Computed values

CoIr (P-6m2, #187), (11-20) face, 6.6-Å-thick slab / PBEsol+DMFT / computed VBM–CBM gap: 0.00 eV
Cr6ZrGe6 (P6/mmm, #191) / r2SCAN / computed VBM–CBM gap: 0.00 eV
WSTe (R3m, #160) / HISS / computed VBM–CBM gap: 0.93 eV
Zn4YSr3 (P4/mmm, #123), (110) face, 13.2-Å-thick slab / HSE06 / computed VBM–CBM gap: 0.00 eV
ordered In0.5Ga0.5F3 (R-3, #148), (11-20) face, 7.8-Å-thick slab / GAM / computed VBM–CBM gap: 3.63 eV
Co3TaTi2 (P4/mmm, #123) / HSE06 / computed VBM–CBM gap: 0.00 eV
ordered Pb2CdS1.5Se1.5 (C2/m, #12), (010) face, 6.2-Å-thick slab / MS1 / computed VBM–CBM gap: 0.00 eV
α-cristobalite silicon dioxide (P4_12_12, #92), (101) face, 8.2-Å-thick slab / HISS / computed VBM–CBM gap: 8.38 eV [experimental value: bulk SiO2 (amorphous, fused silica): band gap = 9.0 eV (298 K)]
TlHf2C (P6_3/mmc, #194), (10-10) face, 5.7-Å-thick slab / HSE06 / computed VBM–CBM gap: 0.00 eV
ZnSrCl4 (I4_1/a, #88) / HSE06 / computed VBM–CBM gap: 5.91 eV
ZnSiP2 (C2) / r2SCAN / computed VBM–CBM gap: 1.00 eV [experimental value: ZnSiP2 (chalcopyrite, I-42d): band gap = 2.1 eV]
Al2Ir3Mn (P-3m1, #164), (10-10) face, 11.0-Å-thick slab / PBEsol+DMFT / computed VBM–CBM gap: 0.00 eV